Simulation summary

Compound; Symmetry; Method; Result
Sc4AuPSe2; P2/m; r2SCAN; "unscreened Drude plasma frequency ħω_p 2.82 eV; lowest of the three principal unscreened plasma energies 2.65 eV; position of the lowest plasmon resonance 16.48 eV; absorptance averaged over the solar spectrum in the opaque limit 55 %; daylight transmission at 10 nm thickness 47 %; energy width ΔE of the hyperbolic window 0.00 eV"
Sc3Pt2Au3; P-62m; r2SCAN; "unscreened Drude plasma frequency ħω_p 3.87 eV; lowest of the three principal unscreened plasma energies 3.41 eV; position of the lowest plasmon resonance 11.16 eV; plasmonic figure of merit −ε′/ε″ at 633 nm 0.12; absorptance averaged over the solar spectrum in the opaque limit 41 %; daylight transmission at 10 nm thickness 28 %"